cubic yttrium aluminum carbide (Y6Al2C) (space group Fm-3m) by revTPSS (remark: doubtful: the average over energy may be far from the value at the Fermi level itself, and can even change the other way) -> DOS near EF (about ±0.2 eV) 0.674 states/eV per atom